Simulation summary

Crystal; Symmetry; Case; Method; Remark; Result
K2UF6; P-62m; -; GGA-PBEsol; -; "elastic constant C44 15.94 GPa; Poisson's ratio (Hill average) 0.311; longitudinal speed of sound in a polycrystal 3.833 km/s; transverse speed of sound in a polycrystal 2.006 km/s; elastic Debye temperature 269.8 K"
Mg4HgPbSe4Te2; Cm, No. 8; -; HSE; -; "shortest distance from Te to its first shell of neighbours 2.773 Å; longest distance from Te to its first shell of neighbours 3.141 Å"
Zr5Tl; Amm2; -; PET-OMat-S (machine-learned potential); -; elastic Debye temperature 243.9 K
MgScRhPt; P-42m, No. 111; -; HSE12s; doubtful: it includes the strain energy of another functional's geometry; energy relative to the F-43m order -3.862 meV/atom
Ag2CuRu2; I4/mmm, No. 139; -; HISS; -; density of states within about 0.2 eV of the Fermi level 0.561 states/eV per atom
Sr4Cr3O10; I4/mmm; -; r²SCAN; not the ground state; net magnetic moment 0.35 μB per atom
Cs4Pb2Cl4IBr3; Amm2; -; MGGAC; -; "reflectance at 589 nm 8.726 %; refractive index at 589 nm 1.839; extinction coefficient at 589 nm 0.000; refractive index at 193 nm 1.688"
K2BaPb2Te4; C2/m, No. 12; -; GGA-PBEsol; -; volume 38.2 Å³ per atom
NaIn3Sb2Te2; P-4m2, No. 115; -; GGA-PBEsol; -; lowest optical phonon at the zone centre (negative if imaginary) 27.35 cm⁻¹
GaNCl; C2/m, No. 12; -; rVV10; -; theoretical band gap 2.88 eV
SrCuSb2; P4/nmm, No. 129; -; r²SCAN; -; "density 6.190 g/cm³; mean distance to the nearest neighbour 2.936 Å; lattice constant a 4.426 Å; lattice constant c 10.81 Å; mean distance from the Sr site to its 12 nearest neighbours 3.455 Å"
Y5ScSb6; C2/m, No. 12; -; r²SCAN; -; volume 29.2 Å³ per atom
TaW3C2N2; Cm; +1.6% uniaxial strain along [001], other dimensions held; GGA-PBEsol; -; theoretical band gap 0.00 eV
CdSnAs2; Cm; -; r²SCAN; -; mean distance from the Cd site to its 4 nearest neighbours 2.627 Å
LaYNi4Ga2; P-6m2, No. 187; -; PET-OMat-S (machine-learned potential); -; "shear modulus (Hill average) 36.28 GPa; Young's modulus (Hill average) 95.56 GPa; elastic constant C11 176.5 GPa; elastic constant C12 80.11 GPa; elastic constant C13 47.65 GPa; elastic constant C33 112.3 GPa"
AuIn2SnBi; P3m1, No. 156; ε_biax = -1.5% in the (0001) plane; HSE12s; -; density of states within about 0.2 eV of the Fermi level 0.422 states/eV per atom